{"formula": "clean (0001) facet of Ru", "case": "reaction Hf(NMe2)4 → C8H23HfN4* + H* (by C-H scission; Hf(NMe2)4 = tetrakis(dimethylamido)hafnium) at a full inhibitor layer of 2,2,6,6-tetramethyl-3,5-heptanedione (enol) (bound by Hthd → C11H19O2* + ½ H2; 1.9 per nm²), less one molecule per cell,, supercell area of 1.57 nm²", "xc": "r2SCAN+rVV10", "qB(reacting Ru, TS) from Bader charge analysis [e]": 0.06, "qB(reacting C, TS) from Bader charge analysis [e]": 0.34, "qB(reacting H, TS) from Bader charge analysis [e]": -0.12}